DFT (r2SCAN) gives La4Cu3In in Pmm2 a states at the Fermi level per eV per atom of its element (La 5d) of 1.07, a states at the Fermi level per eV per atom of its element (La 4f) of 0.11, a states at the Fermi level per eV per atom of its element (Cu 3d) of 0.083, a states at the Fermi level per eV per atom of its element (In 5s) of 0.016 and a states at the Fermi level per eV per atom of its element (In 5p) of 0.39.